Computed values

compound; space group; system; functional; remark; result
near-interface oxygen vacancy in the a-Al₂O₃/ZnO(112̄0) stack; -; interface 2, depth 3.5 Å into a-Al₂O₃, 3 aluminum neighbors; HISS; "one site in one model; shallow levels aren't counted; a nearby site is lower; a lower state of another sort isn't counted; a lower structure may be missing"; sole stable charge state within the ZnO band gap 2 e
zinc-blende GaP; F-43m; Hf on Ga's site, charge +1, atom: P with 3 Ga at 2.39 Å and 1 Hf at 2.49 Å, 2.5 Å from the defect; HSE06 ΔSCF on r²SCAN geometries; "such values missed their lab check, which had only other elements; one k-point can split like atoms by about 0.3 eV"; P 2p binding energy shift with respect to the pristine bulk 0.18 eV
B1-phase GaN with Li occupying 12.5% and Ta occupying 12.5% of cation sites; -; relaxed lattice parameters and positions (zero stress), one Ga₃₆Li₆Ta₆N₄₈ SQS, no configurational averaging; r2SCAN; not checked against measurements; a lattice parameter 4.264 Å
a bilayer of ZrSSe (Se-Zr-S from the bottom) on GaSe in AbbA CaB stacking; -; sites lettered from the bottom, anions in capitals, strained to a common lattice; r²SCAN+rVV10; not checked against measurements; "stacking energy relative to AbbA BcA 12.27 meV per unit cell; vertical separation between the closest atomic planes of neighboring layers 3.267 Å; electrostatic potential difference (vacuum above minus vacuum below) 71.1 mV; interlayer shear mode (SM) frequency for rigid layers 12.3 1/cm; interlayer breathing mode frequency in the rigid-layer approximation 28.3 1/cm; electron transfer from the bottom layer to the top layer 0.08 ×10¹² cm⁻²"
bare Mo(110); -; "band of the antisymmetric C-H stretch of CH3 bonded to C (mixed with the antisymmetric C-H stretch of CH2 bonded to C and Zn; the 2nd highest in wavenumber of 3 such; one mode per cell) at the reacting site after the step ZnEt2 → ZnEt* + Et*, 1.1 nm² cell"; PBEsol; the product may have lower forms; mean length of the bonds involved in the stretch 1.104 Å
AbBcBbA BcCaCcB to AbBcBbA CaAbAaC sliding transition of a parallel WSi₂N₄ bilayer; -; biaxial strain of +2%, stacking sequence read from the bottom up, capital letters denote anions; rev-vdW-DF2; not checked against measurements; "shear domain-wall energy per unit length in the FK model 1.632 eV/nm; Frenkel-Kontorova tensile soliton energy 2.657 eV/nm; tensile DW width (FK model) 11.20 nm"
fluorinated wurtzite ZnO(101̄0) (F coverage 11.9 nm⁻²); -; "surface O atom (bonded to 4 Zn; 1.7 Å below the adsorbate-free surface's top heavy atom) beside reacted hexafluoroacetylacetone (enol) (split into C5HF6O2 (on Zn) and H (on O)), adsorbed at a surface density of 0.75 × 10¹⁴ per cm²"; HSE06 ΔSCF on r²SCAN+rVV10 geometries; "its lab check passed, but had no case like this; the surface is metastable, as it has a lower form; other products may be lower"; "O 1s binding energy (referenced to the vacuum level of the adsorbate-free surface, calibrated to one measured line) 537.00 eV; O 1s chemical shift referenced to the substrate's own O 1s line -0.24 eV"
a-GaZnO (Ga:Zn = 1:5); -; "O atom (bonded to 2 Ga and 1 Zn; to 2 Ga and 2 Zn without the defect; 2.68 Å from the defect) at an O vacancy holding one H (charge +1; as H on metal; the missing O was bonded to 1 Ga and 2 Zn; nearest metals Zn at 1.7 Å, Zn at 1.8 Å, Ga at 2.9 Å, Zn at 3.0 Å and Zn at 3.5 Å)"; LAK on r²SCAN geometries; "such values missed their lab check; a learned potential made the glass"; C_Q(¹⁷O) 4.23 MHz
Ir(111) covered by a quarter monolayer of fcc-hollow O in a (2×2) structure; -; "band of the bend of IrH bonded to 9 Ir (the higher in wavenumber of 2 such; one mode per cell) at the reacting site after the step Pt(MeCp)Me3 → C9H15Pt* + H* (Pt(MeCp)Me3 dissociates at a C-H bond of the ring's methyl), slab model with a cell area of 1.0 nm²"; rev-vdW-DF2; "not checked against measurements; the product may have lower forms"; out-of-plane IR intensity per cell 0.0 km/mol
(2×1) Ge(100) with one hydrogen atom chemisorbed on each atom of the surface dimers; -; "etch step (*Ge)GeF3 + HF(g) + NH3(g) → *GeH + GeF4(g) + NH3(g) (HF breaking the last Ge-Ge back bond, with NH3 as the proton's relay; once the site has reacted with 2 HF), lateral cell size: 1.28 nm²"; r²SCAN+rVV10; its k-points omit Γ, so the gap may be too wide; "position of the slab's highest filled level prior to reaction, with the vacuum level set to zero -5.47 eV; E_LUMO − E_vac of the slab before reaction -3.99 eV"
clean RuAl(110); -; "F atom (bonded to Ta; F-Ta 1.88 Å) of intact adsorbed TaF5, adsorbed at a surface density of 1.00 × 10¹⁴ per cm²"; r²SCAN ΔSCF on r²SCAN+rVV10 geometries; "not checked against measurements; a charge-transfer final state, so the main line may lie higher"; "ΔEB(F 1s) + Φ(adsorbate-free surface), relative to the average over 5 F bonded to Ta in gaseous TaF₅ -4.34 eV; final-state (screening) part of the F 1s shift (relative to F bonded to Ta in gaseous TaF5, a mean over 5 such atoms, after adding the adsorbate-free surface's work function) -2.54 eV"
hafnon (hafnium silicate); -; Ge_Hf, charge +1, spin 1/2, about C1 symmetry, nucleus: Ge with 6 O at 1.89 to 2.01 Å, part of the defect, 2.91 Å from the atom with the most spin; PBEsol on HSE06 geometries; the sign means little, as η is near 1; nuclear quadrupole coupling constant CQ of ⁷³Ge -23.1 MHz
Si-doped In₂O₃ (Ia-3, 4.8×10²⁰ cm⁻³, 1.56% of In sites substituted); -; r2SCAN cell dimensions of the dopant-free crystal, periodic neutral dopants on 6-coordinate sites with O ligands, local point group -3, spin-orbit effects excluded; r2SCAN; "the same calculation in HSE06 missed its lab check; another form is close in energy, and other methods may prefer it"; "calculated host band gap change from the same number of free electrons alone (jellium countercharge, no dopant atoms) -0.009 eV; absorption-edge upshift ΔE (undoped host + jellium, same electron concentration n) 0.846 eV; optical mass m_opt with the donors replaced by host atoms and jellium at the same free-electron count 0.329 m_0; unscreened ħω_p (undoped host, same electron count, jellium background) 1.41 eV"
w-aluminum nitride; -; nearest-neighbor Li_Al–Vac_N pair, charge state +1; r2SCAN; -; "average net Bader charge of 2 aluminum atoms at a distance of 3.5 Å from the defect centre 2.40 e; average net Bader charge of 2 aluminum atoms at a distance of 3.8 Å from the defect centre 2.40 e; net Bader charge of one nitrogen atom located 4.0 Å from the centre of the defect -2.40 e; net Bader charge of one nitrogen atom located 4.1 Å from the centre of the defect -2.40 e; net Bader charge of one nitrogen atom located 5.3 Å from the centre of the defect -2.43 e"
hydroxylated α-Al₂O₃(11̄02) (4.1 nm⁻² terminal OH, 4.1 nm⁻² bridging OH); -; etch step *Al + *OH + HCl(g) + H2O(g) → *Al-Cl + H2O(g) + H2O(g) (HCl turning OH into H2O, with H2O as the proton's relay), lateral cell size: 1.22 nm²; r²SCAN+rVV10; "not checked against measurements; a better way to the gas may need less; the path is probably at a poor site"; desorption energy E_des of both gas-phase products 2.32 eV
initially bare NiSi(010) surface (Pnma, shortest axis b) at an adsorbed S coverage of 0.9 nm⁻²; -; removal of one surface atom as Ni(g), in-plane supercell area: 1.13 nm2; r²SCAN+rVV10; "not checked against measurements; a rebuilt layer, which a real surface needn't reach; an upper bound; the starting surface has a lower form"; removal energy of the most easily removed site found, with surface species providing any ligands 6.12 eV
c-indium oxide; -; Fᵢ, charge -1, C3 symmetry, atom: the defect's F, with 4 In and 6 O as neighbours; r2SCAN; -; "largest principal self-force constant with all other atoms frozen 11.7 eV/Å²; second-largest eigenvalue of the single-atom Hessian (all other atoms frozen) 11.6 eV/Å²; on-site force constant along the softest direction (all other atoms fixed) 5.03 eV/Å²"
oxidation of the Si-C bond of Si(OH)F₂-CH₃, a molecular model of low-k SiOCH, by H₂O₂ with added F⁻ ion in aqueous solution; -; stepwise oxidation mechanism, with 3 additional explicit waters, etchant as a preformed complex at 1 M; ωB97M-V/SMD//B3LYP-D4; "this method missed its lab check; the change with temperature is unreliable; probably too high, as this functional overestimates saddles with a long O-O bond"; "free energy of activation ΔG_act (80 °C, max. rise from reactants or any prior minimum) 139.8 kJ/mol; log10 of the Eyring rate constant per bond (s⁻¹) at 80 °C and 1 M preassociated etchant -7.8"
hexagonal GaN (gallium nitride); P6₃mc; N PKA, WZ, PKA coordinated by 4 Ga, 192 atoms, 0 K, [0.19 0.81 -1 0.17] recoil, 14° to a PKA→bonded neighbor vector, impact parameter b = 0.5 Å for Ga 1.9 Å downrange, single run, E_PKA = 20.6 eV; r²SCAN molecular dynamics; -; "instantaneous KE of the primary recoil (t = 291.63 fs) 0.29 eV; instantaneous KE of the primary recoil (t = 438.37 fs) 0.25 eV"
α-quartz silica; P3₂21; nearest-neighbor Ga_Si–P_Si pair, charge +1, spin 1/2, about C1 symmetry, nucleus: Ga with 4 O at 1.75 to 1.92 Å, part of the defect, 1.92 Å from the atom with the most spin; r²SCAN on HSE06 geometries; "HSE06, which gave the structure, may spread the hole too far; the sign means little, as η is near 1"; nuclear quadrupole coupling constant (NQCC) of gallium-69 -41.6 MHz
amorphous In-Ga-Zn oxide (In:Ga:Zn = 2:1:3); -; "O atom (of a hydroxyl; neighbours In at 2.12 Å (which has 5 O), Zn at 2.24 Å (5 O), In at 2.28 Å (6 O); H at 1.009 Å; 1.01 Å from the defect) at interstitial H (charge +1; as a hydroxyl; nearest metals Zn at 2.5 Å, In at 2.7 Å, In at 2.7 Å, In at 2.7 Å and Zn at 2.9 Å)"; r²SCAN with a full core hole; "such values missed their lab check; a learned potential made the glass; includes a lasting rearrangement of the glass"; "defect-induced shift of the same atom's O K-edge onset 1.73 eV; shift of the intensity-weighted mean energy of the O K-edge absorption vs. the same atom with the defect absent 1.24 eV"
tetragonal strontium titanate; -; Zn_Ti, charge -1, spin 1/2, about C1 symmetry, nucleus: Sr with 12 O at 2.51 to 2.97 Å, 2.51 Å from the atom with the most spin; r²SCAN on HSE06 geometries; "this charge is never the stable one; some of the distortion may be the host's own"; "nuclear quadrupole coupling constant of ⁸⁷Sr -23.6 MHz; Voronoi spin population of the atom -0.003 electrons"
initially clean TiN(100) with 8.4 F atoms added per nm²; -; recoil ejection of TiF from the surface, 10.97 eV of recoil energy imparted along the outward normal to the entire TiF moiety, attached via 5 Ti–N bonds with its Ti lying 1.77 Å beneath the topmost atom, 0.71 nm² simulation cell, 0 K, single run; r²SCAN molecular dynamics; -; "magnetisation integrated within the TiF group's atomic spheres at t = 85.65 fs 1.70 Bohr magnetons; magnetisation integrated within the TiF group's atomic spheres at t = 102.09 fs 1.74 Bohr magnetons; magnetisation integrated within the TiF group's atomic spheres at t = 121.74 fs 1.84 Bohr magnetons; magnetisation integrated within the TiF group's atomic spheres at t = 144.2 fs 1.89 Bohr magnetons; magnetisation integrated within the TiF group's atomic spheres at t = 169.46 fs 1.89 Bohr magnetons"
a Ge dangling bond (backed by two Si and one Ge) near the interface of SiO2 on relaxed Si0.75Ge0.25(001); -; 0.9 Å into the Si0.75Ge0.25 from interface 1, total charge 0, reaction: Ge• + H2O → Ge-OH + H; LC-ωPBE + transition-state theory with a kT/h prefactor; "one path at one site in one model; the released atom ends up bonded, not free; an end point may not be fully relaxed; not checked against measurements"; "log10 kf (kf in s⁻¹, ZPE-corrected) at 125 °C 3.6; log10 kf (kf in s⁻¹, ZPE-corrected) at 400 °C 7.6; log10 kr (s⁻¹, ZPE-corrected, T = 125 °C) 2.9; log10 kr (s⁻¹, ZPE-corrected, T = 400 °C) 7.2"
HfZrO4; P21; Se on O's site, an ordered alloy, on the 2a site with 2 Zr + 1 Hf + 1 O neighbours at a mean 2.21 Å; r2SCAN; this charge state isn't settled; "d_min(Se–Zr), q = -1 2.44 Å; displacement of Se from the lattice site in charge state -1 0.43 Å"
a-InZnO (In:Zn = 1:1); -; "Zn atom (bonded to 5 O; 2.66 Å from the defect) at an O vacancy (charge 0; the missing O was bonded to 2 In and 2 Zn; nearest metals In at 1.4 Å, Zn at 1.7 Å, In at 2.6 Å, Zn at 2.7 Å and Zn at 3.0 Å)"; r2SCAN; "such values missed their lab check; a learned potential made the glass; it may ionize in a larger cell; the sign means little, as η is near 1"; "⁶⁷Zn NQCC (C_Q) -15.1 MHz; ηQ 0.91"
amorphous 4:1:1 indium-gallium-zinc oxide; -; "In atom (bonded to 6 O; 2.92 Å from the defect) at an O vacancy with one H 2.6 Å away (charge -1; as H on metal; the missing O was bonded to 3 In and 1 Zn; the metals nearest to the vacant site are Ga at 1.7 Å, In at 1.7 Å, In at 2.5 Å, In at 2.9 Å and Zn at 3.2 Å)"; LAK on r²SCAN geometries; "such values missed their lab check, which had only other elements; a learned potential made the glass; metals trap two of the electrons, and in HSE06 such forms are almost never as stable as charge +1"; ¹¹⁵In quadrupolar coupling constant C_Q 86 MHz
amorphous 1:2:1 indium-gallium-zinc oxide; -; "Ga atom (neighbours O at 1.83, 1.86 and 1.92 Å; H at 1.54 Å; nearest metal In at 3.09 Å; 1.54 Å from the defect) at an O vacancy holding two H (charge 0; as two H on metals; the missing O was bonded to 2 Ga and 1 Zn; nearest metals Ga at 1.7 Å, Zn at 2.6 Å, Ga at 2.6 Å, Ga at 3.1 Å and Ga at 3.1 Å)"; LAK ΔSCF on r²SCAN geometries; "not checked against measurements; a learned potential made the glass; includes a lasting rearrangement of the glass"; core-electron binding energy shift ΔCEBE of Ga 2p from the Ga mean in the defect-free film 0.16 eV
Al(CH3CH(CH2)CH3)2Br adsorbed on Al-terminated D023-ZrAl3(110); -; -; rev-vdW-DF2; "this method missed its lab check on binding energies; some starts fell apart, so it may be short-lived"; "harmonic-oscillator adsorption free energy at 10 Pa, 200 °C -0.25 eV; harmonic-oscillator adsorption free energy at 10 Pa, 300 °C 0.05 eV; harmonic-oscillator adsorption free energy at 10 Pa, 400 °C 0.35 eV"
monoclinic HfO2; P21/c; Ca on Hf's site next to W on Hf's site, charge -2, spin 1, about C1 symmetry, nucleus: Hf with 7 O at 2.05 to 2.23 Å, 3.41 Å from the atom with the most spin; HSE06; -; "Voronoi spin population of the atom 0.003 electrons; d-orbital spin population in the atom's PAW sphere 0.002 electrons"
2H-tungsten diselenide; -; nearest-neighbor Cl_Se–Mo_W pair, 2H polytype, at the measured lattice, charge +1, Cs symmetry, atom: the defect's Cl, with 2 W and 1 Mo as neighbours; r2SCAN; -; "largest principal self-force constant with all other atoms frozen 10.2 eV/Å²; second-largest eigenvalue of the single-atom Hessian (all other atoms frozen) 9.52 eV/Å²; on-site force constant along the softest direction (all other atoms fixed) 9.32 eV/Å²"
amorphous 1:3:2 indium-gallium-zinc oxide; -; "H atom (neighbours Ga at 1.61 Å (which has 3 O), Zn at 1.84 Å (4 O); nearest O at 2.51 and 2.65 Å) at an O vacancy holding one H (charge +1; as H on metal; the missing O was bonded to 2 Ga and 2 Zn; nearest metals Zn at 1.7 Å, Ga at 1.9 Å, Ga at 2.3 Å, Zn at 2.4 Å and Ga at 3.4 Å)"; HSE06 on r²SCAN geometries; "such values missed their lab check, which had only other elements; a learned potential made the glass"; "C_Q (e²qQ/h) of ²H 0.074 MHz; ηQ 0.31"